Simulation summary

Formula; Symmetry; Method; Result
PdS; P42/mmc, No. 131; DFT-r2SCAN; "Bader partial charge averaged over Pd sites 0.40 e; Bader partial charge averaged over S sites -0.40 e"
Sc4RhAgGa2; R-3m, No. 166; DFT-r2SCAN; "Bader partial charge averaged over Sc sites 1.51 e; Bader partial charge averaged over Rh sites -2.02 e; Bader partial charge averaged over Ag sites -1.32 e; Bader partial charge averaged over Ga sites -1.35 e"
LiNd4AgO8; Cmmm, No. 65; DFT-r2SCAN; "electric field gradient Vzz at Li 0.39 ×10²¹ V/m²; EFG asymmetry parameter η at the Li site 0.00; magnitude of the Li quadrupole coupling constant 0.374 MHz; frequency of the uppermost Li NQR line 0.187 MHz; electric field gradient Vzz at Ag 4.08 ×10²¹ V/m²; EFG asymmetry parameter η at the Ag site 0.00"
natrochalcite-type NaNi2H3S2O10; -; r2SCAN+U; "convex hull distance ΔE_hull 0.0 meV/atom; D_calc 3.46 g/cc"
LaScCo10; Pmmm, No. 47; DFT-r2SCAN; "average QTAIM atomic volume of La 19.9 Å3; average QTAIM atomic volume of Sc 10.7 Å3; average QTAIM atomic volume of Co 13.6 Å3"
NdNiIn; P-62m, No. 189; DFT-r2SCAN; formation energy from the elements -0.50 eV atom⁻¹
K4Cu3CdF12; Im-3m, No. 229; r2SCAN+U; formation energy from the elements -2.46 eV atom⁻¹
HfPd7; I4/mmm, No. 139; DFT-r2SCAN; bulk elastic modulus 184 GPa
In(SeO3)(OH); P-1, No. 2; DFT-r2SCAN; "first-order pressure coefficient of the electronic gap 87.6 meV/GPa; calculated hydrostatic deformation potential of the gap (dE_g/dlnV) -3.64 eV; calculated aV (lowest direct gap) -3.64 eV; modulus of hydrostatic compression 41.5 GPa"
Fe9Ge; C2/m, No. 12; DFT-r2SCAN; "first-neighbor distance r(Fe–Fe) 2.45 Å; minimum iron–germanium bond distance d_min 2.49 Å"
ScZnGaGe; Pmmm; DFT-r2SCAN; "Sc 3d orbital occupancy per atom 2.2; centre of gravity of the occupied Sc 3d states with respect to the Fermi energy -2.39 eV; Zn 3d orbital occupancy per atom 9.9; centre of gravity of the occupied Zn 3d states with respect to the Fermi energy -7.76 eV; Ga 4s orbital occupancy per atom 1.3; centre of gravity of the occupied Ga 4s states with respect to the Fermi energy -6.50 eV"
KBi3O4I2; Amm2, No. 38; DFT-r2SCAN; cell volume per atom 22.9 Å³/atom